{"formula": "cleavage of the Si-H bond of SiH2(GeH3)-H (a cluster model of SiGe) by OH⁻ with N(CH3)4⁺ in aqueous solution", "case": "1 M pre-complexed etchant, +3 explicit H2O, associative route", "xc": "ωB97M-V/SMD//B3LYP-D4", "remark": "this method missed its lab check", "electronic energy of the reactant complex relative to the separated reactants [kJ/mol]": -22.9, "electronic energy of the first transition state relative to the separated reactants (Si-O forms) [kJ/mol]": -17.2, "electronic energy of the first intermediate relative to the separated reactants (adduct) [kJ/mol]": -40.9, "electronic energy of the second transition state relative to the separated reactants (Si-H breaks) [kJ/mol]": 17.4, "electronic energy of the second intermediate relative to the separated reactants (with the bond broken and a new group on the center) [kJ/mol]": -4.4, "electronic energy of the third transition state relative to the separated reactants (H transfer) [kJ/mol]": 5.9}
{"formula": "aqueous cleavage of the Ge-O bond of Ge(GeH3)(OH)2-OGeH3 (a cluster model of germanium's native oxide) by HF with H3O⁺", "case": "1 M pre-complexed etchant, +3 explicit H2O, associative route", "xc": "ωB97M-V/SMD//B3LYP-D4", "remark": "this method missed its lab check", "electronic energy of the reactant complex relative to the separated reactants [kJ/mol]": -61.2, "electronic energy of the first transition state relative to the separated reactants (Ge-F forms and H transfer) [kJ/mol]": -44.5, "electronic energy of the first intermediate relative to the separated reactants (adduct) [kJ/mol]": -78.8, "electronic energy of the second transition state relative to the separated reactants (H transfer) [kJ/mol]": -60.1, "electronic energy of the second intermediate relative to the separated reactants (adduct) [kJ/mol]": -78.9, "electronic energy of the third transition state relative to the separated reactants (Ge-O breaks) [kJ/mol]": -55.3}
{"formula": "aqueous cleavage of the Ge-O bond of Ge(GeH3)3-OGeH3 (a cluster model of germanium's native oxide) by H2O2 (keeping its O-O bond)", "case": "adduct-free direct pathway, 1 M etchant, 3 added explicit waters", "xc": "ωB97M-V/SMD//B3LYP-D4", "remark": "this method missed its lab check", "electronic energy of the reactant complex relative to the separated reactants [kJ/mol]": -47.9, "electronic energy of the product complex relative to the separated reactants [kJ/mol]": -37.7}
{"formula": "reaction of HF with HfF3–OHf(OH)3 (model compound for HfO2) that cleaves the Hf–O linkage in aqueous solution", "case": "with 3 extra explicit water molecules and 1 M etchant, route where the new group first attaches to the metal", "xc": "ωB97M-V/SMD//B3LYP-D4", "remark": "this method missed its lab check; includes the metal's uptake of water; the metal may hold too few waters; forms with a further bridge, which can be much lower, were left out", "electronic energy of the reactant complex relative to the separated reactants [kJ/mol]": -179.5, "electronic energy of the first transition state relative to the separated reactants (Hf-F forms and H transfer) [kJ/mol]": -150.0, "electronic energy of the intermediate relative to the separated reactants (with the bond whole and a new group other than water on the metal) [kJ/mol]": -249.2, "electronic energy of the second transition state relative to the separated reactants (Hf-O breaks) [kJ/mol]": -181.6, "electronic energy of the product complex relative to the separated reactants [kJ/mol]": -202.0}
{"formula": "the aqueous cleavage of the Ge-Si bond of GeH(OH)2-SiH3 (a cluster model of SiGe) by acid hydrolysis with H3O⁺", "case": "3 further explicit waters, etchant at 1 mol/L, dissociative path", "xc": "ωB97M-V/SMD//B3LYP-D4", "remark": "this method missed its lab check; probably too high, as the hydronium must stay beside the bond", "electronic energy of the reactant complex relative to the separated reactants [kJ/mol]": -45.7, "electronic energy of the first transition state relative to the separated reactants (Ge-Si breaks and H transfer) [kJ/mol]": 152.0, "electronic energy of the intermediate relative to the separated reactants (with the bond broken and nothing in its place) [kJ/mol]": 80.5, "electronic energy of the product complex relative to the separated reactants [kJ/mol]": -54.8}
{"formula": "Si-N bond scission by aqueous H3PO4 in Si(OH)3-NHSiH3 (a model cluster for Si3N4)", "case": "4 additional explicit H₂O, etchant at 1 mol L⁻¹, associative reaction path", "xc": "ωB97M-V/SMD//B3LYP-D4", "remark": "this method missed its lab check", "electronic energy of the reactant complex relative to the separated reactants [kJ/mol]": -47.6, "electronic energy of the first transition state relative to the separated reactants (Si-O forms) [kJ/mol]": -32.9, "electronic energy of the intermediate relative to the separated reactants (adduct) [kJ/mol]": -75.0, "electronic energy of the second transition state relative to the separated reactants (Si-N breaks) [kJ/mol]": -48.6, "electronic energy of the product complex relative to the separated reactants [kJ/mol]": -104.6}
{"formula": "Si–H bond of Si(GeH3)3–H, a SiGe cluster model, cleaved by F⁻ with NH4⁺ in water", "case": "1 M pre-complexed etchant, +3 explicit H2O, associative route", "xc": "ωB97M-V/SMD//B3LYP-D4", "remark": "this method missed its lab check", "electronic energy of the reactant complex relative to the separated reactants [kJ/mol]": -30.5, "electronic energy of the first transition state relative to the separated reactants (Si-F forms) [kJ/mol]": 9.7, "electronic energy of the intermediate relative to the separated reactants (adduct) [kJ/mol]": -6.5, "electronic energy of the second transition state relative to the separated reactants (Si-H breaks and H transfer) [kJ/mol]": 64.3, "electronic energy of the product complex relative to the separated reactants [kJ/mol]": -40.1}